[DD-RSH-CAM] S [C2/c]: calculated energy band gap = 3.41 eV [measured: S (Fddd): band gap 2.65 eV (298 K)]
[r2SCAN] Si5Ge3C2 [Cm], at 12 GPa: N(E) within ~0.2 eV of EF = 0.065 states/eV per atom
[r2SCAN] MgLa₂ [I4/mmm], under an applied pressure of 6 GPa: unit cell dimension a = 3.836 Å, c = 11.46 Å, theoretical density = 5.948 g/cm^3, average nearest-neighbor distance = 3.269 Å, shortest Mg nearest-neighbour distance = 3.269 Å, longest center-to-vertex distance in the Mg coordination polyhedron = 3.269 Å
[r2SCAN] Hg2GeSe4 [I-42m]: average electron effective mass = 0.12 m₀
[r2SCAN] Al₇P₂AsSb₄ [R3m]: calculated minimum vertical band gap = 0.750 eV
[r2SCAN] HfTiCoSi₂ [I4̄m2] (remark: doubtful): M_orb for the most magnetic atomic species = 0.068 Bohr magnetons
[r2SCAN+rVV10] La₄SnPbO₁₀ [P2/m]: average electron effective mass = 0.46 m₀
[mBJ] Lu₂TiNbO₇ [Cmcm]: largest local spin magnetic moment μ_spin = 0.888 Bohr magnetons